Simulation summary

According to r2SCAN+U, LiMn₄O₈ [P2₁2₁2₁] has an OH adsorption free energy of 0.91 eV, an overpotential for water oxidation to O₂ of 0.86 V, a reaction Gibbs energy ΔG of the OH-to-O step of 2.09 eV and a distance of the descriptor ΔG(*O) − ΔG(*OH) from 1.6 eV of 0.49 eV.